Simulation summary

GGA-PBEsol gives ZrTiHf2O8 (Immm) a computed band gap of 2.59 eV.
GGA-PBEsol predicts that N6Nb4VZr (R3, rhombohedral) has an average DOS within approximately ±0.4 eV of the Fermi level of 0.323 states/eV per atom, a shear modulus (VRH average) of 193.1 GPa, a VRH-averaged elastic modulus E of 483.0 GPa, a C11 of 579.6 GPa, a C12 of 213.3 GPa and a C13 of 169.0 GPa.
MACE-MPA-0 (machine-learned potential) gives Pb5SSe4 (I4/mmm, tetragonal) a V/N of 29.7 A^3/atom.
MACE-MPA-0 (machine-learned potential) gives Na2MgZrSe4 (P2/m) a V/N of 23.6 A^3/atom.
r²SCAN predicts that CsNS3 (R3m, rhombohedral) has a ΔH_f of -0.09 eV/atom.
r²SCAN predicts that C5PbSi4 (P3m1, trigonal) (remark: doubtful) has a lattice contribution to the c-axis thermal conductivity at 300 K of 34.59 W/mK.
GGA-PBEsol predicts that Al9Mo2Rh (P312, trigonal) has a bulk modulus of 141 GPa.
HSE gives MgAl2O4 spinel (Fd-3m) a computed minimum direct energy gap of 7.198 eV.
HSE predicts that silver aluminum disulfide (P3m1, trigonal) has a computed minimum direct energy gap of 2.959 eV. Experimentally, AgAlS2 (chalcopyrite, I-42d) has a band gap of 3.13 eV.
HSE predicts that Ti4Pt4Sn3Si (P-43m) (remark: doubtful: it includes the strain energy of another functional's geometry) has a mixing enthalpy with respect to F-43m TiPtSn and F-43m TiPtSi of 16.59 meV atom⁻¹.
PET-OMAD-S (machine-learned potential) predicts that AlGe2InLa (P3m1, trigonal) has a ΔH_f of -0.41 eV/atom.
HSE gives Cu3ZnGa2 (P4/mmm) (on the lattice of Ir3ZnGa2) a computed band gap of 0.00 eV.